First-principles data

1. Ba2Mn3As2O2 (1 0 0) in I4/mmm, 7.8 Å thick film: DFT (PBEsol) (remark: not the ground state) work function 3.09 eV
2. Cr3N2 (0001) in R-3c, 9.4 Å thick film: hybrid DFT (HSE06) theoretical band gap 0.00 eV
3. TiMo5PtAl in Pmm2: DFT (r2SCAN) density of states within about 0.4 eV of the Fermi level 0.917 states/eV per atom, shear modulus (Hill average) 101.6 GPa, Young's modulus (Hill average) 266.7 GPa, Poisson's ratio (Hill average) 0.313, longitudinal speed of sound in a polycrystal 6.071 km/s, transverse speed of sound in a polycrystal 3.169 km/s
4. PtNi2Ga in I-4m2, neutral platinum-on-nickel antisite defect (site 2 of 2), relative to the pure elements, supercell of 32 atoms: r²SCAN+rVV10 formation energy 0.26 eV
5. LuCu2Si2 (1 0 0) in I4/mmm, 7.7 Å thick film: DFT (PBEsol) work function 4.36 eV
6. Ag5Al (10-10) in P-62m, 12.8 Å thick film: DFT (r2SCAN) (remark: doubtful) density of states within about 0.2 eV of the Fermi level 0.349 states/eV per atom
7. TlBr2I in P63/mmc: HSE12s theoretical widest gap near the Fermi level 2.579 eV, theoretical gap between filled and empty levels 2.579 eV
8. SrAuSi in P-6m2, Pb substituting for Si, 1 in 8: DFT (PBEsol) substitution energy 0.44 eV
9. BaZnGe in Cmcm: DFT (PBEsol) theoretical band gap 0.00 eV
10. Co3PtCu3 (11-20) in R3m, 6.4 Å thick film: DFT (PBEsol) surface energy 2.16 J/m²
11. NbW2Mo8 in C2/m, (001) surface, 11.9 Å film: WC (remark: doubtful: it includes the strain energy of another functional's geometry) surface energy 3.67 J/m²
12. Rb2AsH in Cmcm, strontium atom occupying a rubidium lattice site, site fraction 1/16: hybrid DFT (HSE06) largest spin moment on one atom 0.009 μB
13. Y3Zn2Ga in P4/mmm: DFT (PBEsol) lowest optical phonon at the zone centre (negative if imaginary) 83.55 cm⁻¹
14. Ag6GeSO8 in I41/amd, magnesium atom occupying a silver lattice site (4-fold site), site fraction 1/12: SevenNet-0+D3(BJ) (machine-learned potential) substitution energy -4.10 eV
15. CoPt5Cu4 in P4/mmm: EAM (force field) elastic constant C44 84.72 GPa, Poisson's ratio (Hill average) 0.375, longitudinal speed of sound in a polycrystal 4.055 km/s, transverse speed of sound in a polycrystal 1.816 km/s, elastic Debye temperature 260.6 K
16. SiC in P42/mnm: DFT (LDA) electron effective mass 0.36 electron masses; vs lab value: SiC (phase not stated): electron mass 0.6 m_e
17. AlSCl in P21/m, neutral chlorine-site vacancy, supercell of 48 atoms: rVV10 net spin moment of the cell 1 μB, largest spin moment on one atom 0.283 μB
18. ordered Mg0.5Cd0.5S0.75Se0.25 in R3m, gold atom occupying a cadmium lattice site (next to 1 S and 3 Se), site fraction 1/8: DFT (PBEsol) (remark: doubtful: the moment doesn't fit the electron count, so bands are partly filled on this k-mesh) net spin moment of the cell 0.556 μB, largest spin moment on one atom 0.119 μB
19. SrCu3 in R-3m: rev-vdW-DF2 theoretical band gap 0.00 eV
20. SrPd2P4 in I4/mmm: DFT (r2SCAN) theoretical band gap 0.00 eV
21. Ru2Ga in P21/m: hybrid DFT (HSE06) theoretical band gap 0.00 eV
22. Cs2SnBrI3 in Immm, (100) surface, 11.5 Å film: DFT (r2SCAN) (remark: doubtful: the k-mesh, or the interpolation on it, may be too coarse) surface energy 0.08 J/m²
23. ZnTe in R-3m, freestanding sheet, 2L: rVV10 hole mass (harmonic mean over directions) 0.206 m_e
24. BaP2O4H4 in Ccce, neutral H vacancy, 44-atom cell: r²SCAN+D3(BJ) net spin moment of the cell 1 μB, largest spin moment on one atom 0.113 μB